Simulation summary

Within vdW-DF3-opt2, half-Heusler CoSbTi is found to have a volume of 16.7 Å³/atom.